Crystal  Space group  System  Theory  Theoretical smallest direct gap [eV]
PS  C2/c, No. 15  under 4 GPa  r2SCAN  1.876
CrMgSr2O6  I4/m, No. 87  -  PBEsol  0.409
CdZn5Te6  Pmm2  -  HSE06  2.055
ZrSiO4  I41/amd  +2% biaxial strain in the (110) plane, other dimensions held  HSE06  6.505